Computed values

| Formula | Symmetry | Theory | Calculated lowest direct bandgap [eV] |
|---|---|---|---|
| ZnC₂PH₆Cl | No. 14 | DFT-HSE06 | 4.30 |
| KAsS₂ | No. 9 | DFT-HSE06 | 2.76 |